MgScZn4 in P6/mmm by r²SCAN => magnitude of the Mg quadrupole coupling constant 6.50 MHz, highest NQR transition frequency for Mg 1.95 MHz, main component V_zz of the EFG tensor at Zn 7.33 ×10²¹ V/m², quadrupole asymmetry parameter for zinc 0.00, magnitude of the Zn quadrupole coupling constant 21.6 MHz, highest NQR transition frequency for Zn 6.49 MHz
Br6Cl3Cs3Sb2 in P-3m1 by r2SCAN+rVV10 => magnitude of the Br quadrupole coupling constant 228 MHz, highest NQR transition frequency for Br 114 MHz, main component V_zz of the EFG tensor at Cl 11.7 ×10²¹ V/m², quadrupole asymmetry parameter for chlorine 0.01, magnitude of the Cl quadrupole coupling constant 23.2 MHz, highest NQR transition frequency for Cl 11.6 MHz
ClOPm in P4/nmm by r²SCAN => magnitude of the Cl quadrupole coupling constant 0.739 MHz, highest NQR transition frequency for Cl 0.369 MHz
CaCuF5 in C2/c by r²SCAN => magnitude of the Cu quadrupole coupling constant 37.0 MHz, highest NQR transition frequency for Cu 20.8 MHz
HfZr2Sn2 in P4/mbm by r²SCAN => magnitude of the Zr quadrupole coupling constant 4.07 MHz, highest NQR transition frequency for Zr 1.21 MHz, main component V_zz of the EFG tensor at Sn 9.10 ×10²¹ V/m², quadrupole asymmetry parameter for tin 0.41
CuOP2Y2 in C2/m by r²SCAN => magnitude of the O quadrupole coupling constant 0.427 MHz, highest NQR transition frequency for O 0.121 MHz
TaHS in P-3m1 by r2SCAN+rVV10 => magnitude of the H quadrupole coupling constant 0.059 MHz, highest NQR transition frequency for H 0.044 MHz, main component V_zz of the EFG tensor at S -2.75 ×10²¹ V/m², quadrupole asymmetry parameter for sulfur 0.00, magnitude of the S quadrupole coupling constant 4.62 MHz, highest NQR transition frequency for S 2.31 MHz
HfZrCuSi4 in Cmcm by r²SCAN => magnitude of the Zr quadrupole coupling constant 3.09 MHz, highest NQR transition frequency for Zr 0.928 MHz, main component V_zz of the EFG tensor at Cu 1.26 ×10²¹ V/m², quadrupole asymmetry parameter for copper 0.01, magnitude of the Cu quadrupole coupling constant 6.71 MHz, highest NQR transition frequency for Cu 3.36 MHz
Ba3Bi2Sb2Zn2 in C2/m by r2SCAN+rVV10 => magnitude of the Bi quadrupole coupling constant 186 MHz, highest NQR transition frequency for Bi 29.3 MHz, main component V_zz of the EFG tensor at Sb 38.6 ×10²¹ V/m², quadrupole asymmetry parameter for antimony 0.63, magnitude of the Sb quadrupole coupling constant 507 MHz, highest NQR transition frequency for Sb 143 MHz
CoPd4Pt4 in I4/mmm by r²SCAN => magnitude of the Pd quadrupole coupling constant 20.0 MHz, highest NQR transition frequency for Pd 6.01 MHz
Sc2ZrAuN in P4/mmm by r²SCAN => magnitude of the Zr quadrupole coupling constant 60.0 MHz, highest NQR transition frequency for Zr 18.0 MHz, main component V_zz of the EFG tensor at N -0.27 ×10²¹ V/m², quadrupole asymmetry parameter for nitrogen 0.00, magnitude of the N quadrupole coupling constant 0.131 MHz, highest NQR transition frequency for N 0.098 MHz
CoMn2Na2S6 in C2/m by r²SCAN => magnitude of the Co quadrupole coupling constant 7.85 MHz, highest NQR transition frequency for Co 1.53 MHz, main component V_zz of the EFG tensor at Mn 0.89 ×10²¹ V/m², quadrupole asymmetry parameter for manganese 0.57, magnitude of the Mn quadrupole coupling constant 7.13 MHz, highest NQR transition frequency for Mn 2.02 MHz
Sc3Zr3TiN8 in R-3m by r²SCAN => magnitude of the Zr quadrupole coupling constant 14.7 MHz, highest NQR transition frequency for Zr 4.40 MHz, main component V_zz of the EFG tensor at Ti -0.20 ×10²¹ V/m², quadrupole asymmetry parameter for titanium 0.00, magnitude of the Ti quadrupole coupling constant 1.21 MHz, highest NQR transition frequency for Ti 0.259 MHz
InLa2O7Sb in Imma by r²SCAN => magnitude of the Sb quadrupole coupling constant 159 MHz, highest NQR transition frequency for Sb 47.1 MHz
La2Pt4ZnAs3 in P-4m2 by r²SCAN => magnitude of the Zn quadrupole coupling constant 0.526 MHz, highest NQR transition frequency for Zn 0.158 MHz
AcAgOSe in P4/nmm by r²SCAN => magnitude of the O quadrupole coupling constant 0.246 MHz, highest NQR transition frequency for O 0.074 MHz, main component V_zz of the EFG tensor at Se 6.85 ×10²¹ V/m², quadrupole asymmetry parameter for selenium 0.00
FeHfMo in Imma by r²SCAN => magnitude of the Mo quadrupole coupling constant 2.22 MHz, highest NQR transition frequency for Mo 0.635 MHz, main component V_zz of the EFG tensor at Fe 2.73 ×10²¹ V/m², quadrupole asymmetry parameter for iron 0.80
Ca2Ga5Pd4 in Fmmm by r²SCAN => magnitude of the Pd quadrupole coupling constant 35.6 MHz, highest NQR transition frequency for Pd 9.43 MHz
Sc2NiAl in Pmm2 by r²SCAN => magnitude of the Al quadrupole coupling constant 4.12 MHz, highest NQR transition frequency for Al 1.22 MHz
ZnVO(PO4) in C2/c by r2SCAN+U => magnitude of the V quadrupole coupling constant 11.3 MHz, highest NQR transition frequency for V 2.39 MHz, main component V_zz of the EFG tensor at P 2.06 ×10²¹ V/m², quadrupole asymmetry parameter for phosphorus 0.55
As2SrTh in R-3m by r2SCAN+rVV10 => magnitude of the Th quadrupole coupling constant 472 MHz, highest NQR transition frequency for Th 142 MHz, main component V_zz of the EFG tensor at As 1.11 ×10²¹ V/m², quadrupole asymmetry parameter for arsenic 0.00, magnitude of the As quadrupole coupling constant 8.34 MHz, highest NQR transition frequency for As 4.17 MHz
C16H12ClNOS in P-1 by r2SCAN+rVV10 => magnitude of the N quadrupole coupling constant 3.34 MHz, highest NQR transition frequency for N 2.91 MHz, main component V_zz of the EFG tensor at S -24.5 ×10²¹ V/m², quadrupole asymmetry parameter for sulfur 0.71, magnitude of the S quadrupole coupling constant 41.1 MHz, highest NQR transition frequency for S 22.2 MHz
CrGeTe6 in C2/m by r2SCAN+rVV10 => magnitude of the Ge quadrupole coupling constant 52.5 MHz, highest NQR transition frequency for Ge 8.74 MHz
Ga2Te4Zn in P-42m by r2SCAN+rVV10 => magnitude of the Ga quadrupole coupling constant 1.32 MHz, highest NQR transition frequency for Ga 0.663 MHz, main component V_zz of the EFG tensor at Te -31.0 ×10²¹ V/m², quadrupole asymmetry parameter for tellurium 0.52
As2Ge2Ti5 in Cmce by r²SCAN => magnitude of the As quadrupole coupling constant 35.9 MHz, highest NQR transition frequency for As 19.4 MHz
B4InIr4 in P42/n by r²SCAN => magnitude of the B quadrupole coupling constant 1.71 MHz, highest NQR transition frequency for B 0.870 MHz
MnCu6Ga in P-6m2 by r²SCAN => magnitude of the Ga quadrupole coupling constant 1.20 MHz, highest NQR transition frequency for Ga 0.604 MHz
C2NaO6Rb2 in R-3m by r²SCAN => magnitude of the Na quadrupole coupling constant 1.52 MHz, highest NQR transition frequency for Na 0.758 MHz, main component V_zz of the EFG tensor at C 2.98 ×10²¹ V/m², quadrupole asymmetry parameter for carbon 0.00, main component V_zz of the EFG tensor at O 9.72 ×10²¹ V/m², quadrupole asymmetry parameter for oxygen 0.32
AsBa2BiCa2O in I4mm by r2SCAN+rVV10 => magnitude of the Bi quadrupole coupling constant 76.2 MHz, highest NQR transition frequency for Bi 12.7 MHz, main component V_zz of the EFG tensor at As 0.79 ×10²¹ V/m², quadrupole asymmetry parameter for arsenic 0.00, magnitude of the As quadrupole coupling constant 5.91 MHz, highest NQR transition frequency for As 2.96 MHz
AgAsO6W in P-31c by r²SCAN => magnitude of the As quadrupole coupling constant 5.20 MHz, highest NQR transition frequency for As 2.60 MHz, main component V_zz of the EFG tensor at O 7.30 ×10²¹ V/m², quadrupole asymmetry parameter for oxygen 0.58, magnitude of the O quadrupole coupling constant 4.52 MHz, highest NQR transition frequency for O 1.28 MHz
BiCuOTe in P4/nmm by r²SCAN => magnitude of the Cu quadrupole coupling constant 4.56 MHz, highest NQR transition frequency for Cu 2.28 MHz, main component V_zz of the EFG tensor at O -1.34 ×10²¹ V/m², quadrupole asymmetry parameter for oxygen 0.00, magnitude of the O quadrupole coupling constant 0.828 MHz, highest NQR transition frequency for O 0.249 MHz
CuO2Rb in Cmcm by r²SCAN => magnitude of the Cu quadrupole coupling constant 55.6 MHz, highest NQR transition frequency for Cu 28.0 MHz, main component V_zz of the EFG tensor at O -11.0 ×10²¹ V/m², quadrupole asymmetry parameter for oxygen 0.11, magnitude of the O quadrupole coupling constant 6.84 MHz, highest NQR transition frequency for O 2.05 MHz